DFT results

Q: What does PBEsol give for polar orthorhombic (Pca21) ZrO2 with Sr on 6.25% of the cation sites and compensating vacancies on 3.12% of the O sites ((001) film at +2% biaxial strain, one quasi-random Zr30Sr2O62 cell, single domain, axis 1 the long one and 3 along the polarization as counted from fluorite) (remark: not checked against measurements)?
A: The piezoelectric stress constant e33 is -2.00 C/m2, the piezoelectric stress constant e31 is -2.42 C/m2, the piezoelectric stress constant e32 is -2.28 C/m2, the piezoelectric stress constant e15 is -0.67 C/m2 and the piezoelectric stress constant e24 is 0.41 C/m2.